First-principles data

Crystal & Symmetry & System & Functional & Remark & Result \\
\hline
Ga3AlP3As(11-20) surface & R3m, no. 160 & 5.8 Å film & GGA-PBEsol & - & surface energy γ 0.90 J m-2 \\
Hf4ZrN5 (hafnium zirconium nitride) & R-3m, no. 166 & neutral nitrogen vacancy (VN) (site 2 of 3), 40-atom cell & GGA-PBEsol & - & average outward displacement of the defect's nearest neighbors 0.034 Å; greatest distance moved by any host atom 0.035 Å \\
Au3PS3 & R3c, no. 161 & neutral sulfur-on-phosphorus antisite (SP), 28-atom cell & GGA-PBEsol & doubtful & total magnetization of the cell 0.333 Bohr magnetons; maximum site-projected spin moment 0.083 Bohr magnetons \\
zinc blende aluminium phosphide(110) surface & - & 5.8 Å film & GGA-PBEsol & - & E_vac − E_VBM 5.59 eV \\
W2SeTe3 & P3m1 & neutral Te vacancy (site 3 of 3), 24-atom cell, from the pure elements & LAK & doubtful: it includes the strain energy of another functional's geometry & formation energy E_f 1.79 eV \\
Cd6Se5Te & R3, no. 146 & neutral selenium vacancy (VSe) (site 3 of 3), 24-atom cell, from the pure elements & SevenNet-l3i5+D3(BJ) (machine-learned potential) & - & formation energy E_f 2.66 eV \\
Ga2AlP3 (gallium aluminum phosphide) & Imm2, no. 44 & (010) surface, 11.7 Å film & PBE+D3(BJ) & doubtful: it includes the strain energy of another functional's geometry & surface energy γ 0.98 J m-2 \\
LiAlSi (lithium aluminum silicide) & P4/nmm, no. 129 & neutral lithium-on-aluminum antisite (LiAl), 24-atom cell, from the pure elements & SevenNet-l3i5 (machine-learned potential) & - & formation energy E_f -0.24 eV \\
AuCuSn2 & P-3m1 & - & RPBE & - & volume per atom 22.4 Å³/atom \\
InAlP2 (indium aluminum phosphide) & Cm, no. 8 & (010) surface, 8.0 Å film & PBE+D3(BJ) & - & E_vac − E_VBM 5.58 eV \\
WMoTe4 (tungsten molybdenum telluride) & P-6m2, no. 187 & substitutional bromine on the tellurium site (BrTe) (next to 3 W), 25% Br & r2SCAN+rVV10 & - & calculated largest gap near EF 0.422 eV; calculated E_gap (HOMO-LUMO) 0.000 eV \\
intermetallic CuSn4(110) surface & Ccce, no. 68 & 8.3 Å film & GGA-PBEsol & - & density of electronic states g(E) within roughly 0.2 eV on either side of the Fermi level 0.401 states/eV per atom \\
InGa2AlSb4 & Pmm2 & Ge substituting for Sb (next to 2 Ga and 2 In), 1 in 16 & SevenNet-l3i5 (machine-learned potential) & - & energy of substitution 0.21 eV \\
Ge3Si7 & R3m, no. 160 & neutral silicon vacancy (VSi) (site 4 of 7), 40-atom cell, Si-rich & GGA-PBEsol & - & formation energy E_f 2.98 eV \\
beta-germanium(IV) nitride(0001) surface & P6_3/m, no. 176 & 4.6 Å film & GGA-PBE & doubtful: it includes the strain energy of another functional's geometry & surface energy γ 1.97 J m-2 \\
Mg3ZnCl8 (magnesium zinc chloride) & P1, no. 1 & - & r²SCAN & - & density ρ 2.128 g/cm^3; average nearest-neighbor distance 2.310 Å; unit cell dimension a 6.226 Å; cell length b 6.594 Å; cell parameter along the c axis 8.020 Å; mean Zn–neighbor distance (4 nearest neighbors) 2.274 Å \\